[r²SCAN+rVV10] CsTaO2F2 (space group P-62m): formation energy = -3.3 eV per atom
[r²SCAN+U] F3 Tl1 V1 (space group P63mc): largest atomic moment = 2.21 μB, magnetisation = 0.00 T, lead of parallel spins over the best other order = -92.9 meV per magnetic atom
[HSE06 hybrid DFT] Cs1 F1 H2 Na2 (space group Immm): magnetic moment = 0.0 μB per atom
[r2SCAN meta-GGA] Rh3 Sn1 (space group I4/mmm): formation energy = -0.3 eV per atom
[r²SCAN+U] Cu1 Fe1 La1 O5 Sr1 (space group Pmm2): volume = 13 Å³ per atom
[r2SCAN meta-GGA] Ag2 In1 Ti6 (space group I4/mmm), non-spin-polarized: bulk modulus = 115 GPa
[r2SCAN meta-GGA] Al3 Ba1 Ge3 (space group Pm-3n): volume = 25 Å³ per atom
[r²SCAN+rVV10] Br2 Cl2 Fr2 Pd1 (space group Cmmm): formation energy = -1.5 eV per atom